DFT results

Task: estimate the PBE result for a phosphorus substitutional on germanium (P(Ge)) (site 1 of 2) in Si3C2Ge (Pm, No. 6) (1 in every 4 substituted).
Answer: electronic density of states near the Fermi level (within about 0.4 eV) 0.135 states/eV per atom